Simulation summary

LAK with a full core hole on r2SCAN geometries predicts that an O atom (neighbours In at 2.09 Å (which has 6 O), In at 2.15 Å (5 O), In at 2.17 Å (5 O), In at 2.22 Å (6 O)) in In2O3 with an amorphous structure (non-defective cell, melt-quench realization 4, spectrum broadened by 1 eV, photon energies calibrated using the experimental ZnO peak) (remark: not checked against measurements; a learned potential made the glass) has an O K-edge XAS peak cross-section (1st of 3 peaks) of 0.70 Mb, a σ_peak (O K-edge, 2nd of 3 peaks) of 0.78 Mb and a σ_abs at the 3rd of 3 O K-edge peaks of 0.84 Mb.
r2SCAN with half a core hole predicts that an O atom (of a hydroxyl; neighbours In at 2.18 Å (which has 5 O), In at 2.20 Å (6 O); H at 0.970 Å; 0.97 Å from the defect) at interstitial H (charge +1; as a hydroxyl; nearest metals In at 2.6 Å, In at 2.6 Å, Ga at 2.8 Å, Zn at 3.4 Å and In at 3.5 Å) in reduced-density amorphous InGaZnO4 (ρ = 4.75 g cm⁻³) (spectrum broadened by 1 eV, photon energies calibrated using the experimental ZnO peak) (remark: not checked against measurements; a learned potential made the glass) has an O K-edge XAS peak cross-section (1st of 3 peaks) of 1.16 Mb, a σ_peak (O K-edge, 2nd of 3 peaks) of 1.17 Mb and a σ_abs at the 3rd of 3 O K-edge peaks of 0.45 Mb.
LAK with a full core hole on r2SCAN geometries predicts that an O atom (of a hydroxyl; neighbours In at 2.20 Å (which has 6 O), Zn at 2.23 Å (4 O), In at 2.33 Å (6 O); H at 0.974 Å; 0.97 Å from the defect) at interstitial H (charge +1; as a hydroxyl; nearest metals In at 2.6 Å, Zn at 2.6 Å, In at 2.7 Å, In at 2.8 Å and Ga at 3.2 Å) in In-Ga-Zn oxide (amorphous, 4:1:1 metal atomic ratio) (spectrum broadened by 1 eV, photon energies calibrated using the experimental ZnO peak) (remark: not checked against measurements; a learned potential made the glass) has an O K-edge XAS peak cross-section (1st of 3 peaks) of 1.64 Mb, a σ_peak (O K-edge, 2nd of 3 peaks) of 0.70 Mb and a σ_abs at the 3rd of 3 O K-edge peaks of 0.41 Mb.
LAK with a full core hole on r2SCAN geometries gives an O atom (neighbours Ga at 1.82 Å (which has 4 O), In at 2.03 Å (6 O), In at 2.16 Å (6 O)) in amorphous In-Ga-O with In:Ga = 1:1 (non-defective cell, melt-quench realization 4, spectrum broadened by 1 eV, photon energies calibrated using the experimental ZnO peak) (remark: not checked against measurements; a learned potential made the glass) an O K-edge XAS peak cross-section (1st of 4 peaks) of 0.89 Mb, a σ_peak (O K-edge, 2nd of 4 peaks) of 0.80 Mb, a σ_abs at the 3rd of 4 O K-edge peaks of 0.65 Mb and an O K-edge NEXAFS peak height (absolute cross section, 4th of 4 peaks) of 0.31 Mb.
r2SCAN with a full core hole gives an O atom (neighbours Ga at 1.92 Å (which has 4 O), Zn at 1.99 Å (4 O), Ga at 2.06 Å (3 O), In at 2.39 Å (6 O); 3.6 Å from the defect) at an O vacancy (charge 0; the missing O was bonded to 3 Ga; nearest metals Ga at 1.6 Å, Ga at 1.8 Å, Ga at 2.4 Å, Zn at 2.7 Å and Ga at 3.5 Å) in In-Ga-Zn oxide (amorphous, 1:2:1 metal atomic ratio) (spectrum broadened by 1 eV, photon energies calibrated using the experimental ZnO peak) (remark: not checked against measurements; a learned potential made the glass) an O K-edge XAS peak cross-section (1st of 2 peaks) of 1.58 Mb and a σ_peak (O K-edge, 2nd of 2 peaks) of 0.93 Mb.
r2SCAN with half a core hole predicts that an O atom (neighbours Zn at 1.96 Å (which has 4 O), In at 2.08 Å (6 O), In at 2.17 Å (5 O), Zn at 2.31 Å (5 O); 2.68 Å from the defect) at an O vacancy (charge 0; the missing O was bonded to 2 In and 1 Zn; nearest metals In at 1.7 Å, Zn at 1.7 Å, In at 1.8 Å, Zn at 3.4 Å and Zn at 3.5 Å) in amorphous In-Zn-O with In:Zn = 1:1 (spectrum broadened by 1 eV, photon energies calibrated using the experimental ZnO peak) (remark: not checked against measurements; a learned potential made the glass) has an O K-edge XAS peak cross-section (1st of 4 peaks) of 0.93 Mb, a σ_peak (O K-edge, 2nd of 4 peaks) of 0.81 Mb, a σ_abs at the 3rd of 4 O K-edge peaks of 0.90 Mb and an O K-edge NEXAFS peak height (absolute cross section, 4th of 4 peaks) of 0.53 Mb.
LAK with a full core hole on r2SCAN geometries gives an O atom (neighbours Zn at 1.94 Å (which has 4 O), In at 2.03 Å (4 O), In at 2.03 Å (6 O)) in amorphous In-Ga-Zn oxide (In:Ga:Zn = 10:1:1) (defect-free, quenched sample 4, rearranged to a lower form, 1 eV broadening, energy scale calibrated to ZnO's measured peak) (remark: not checked against measurements; a learned potential made the glass) an O K-edge XAS peak cross-section (1st of 3 peaks) of 0.78 Mb, a σ_peak (O K-edge, 2nd of 3 peaks) of 0.97 Mb and a σ_abs at the 3rd of 3 O K-edge peaks of 0.41 Mb.
r2SCAN with a full core hole gives an O atom (neighbours Zn at 1.88 Å (which has 4 O), Zn at 2.07 Å (5 O), Zn at 2.14 Å (4 O), In at 2.22 Å (5 O)) in amorphous In-Zn-O with In:Zn = 1:3 (non-defective cell, melt-quench realization 1, spectrum broadened by 1 eV, photon energies calibrated using the experimental ZnO peak) (remark: not checked against measurements; a learned potential made the glass) an O K-edge XAS peak cross-section (1st of 2 peaks) of 0.91 Mb and a σ_peak (O K-edge, 2nd of 2 peaks) of 0.66 Mb.